LDA predicts that LiSrIrH6 (space group F-43m) has a bulk modulus B_0 of 49 GPa.

OFR2 predicts that Al2Ga4PSb5 (space group P3m1) has a V/N of 27.0 Å^3/atom.

GGA-PBEsol gives Ti2RuHfN2 (space group Pm) an enthalpy of formation of -1.09 eV/atom.

GGA-PBEsol predicts that Ti3Ir2Si3 (space group P-62m) has a V/N of 15.0 Å^3/atom.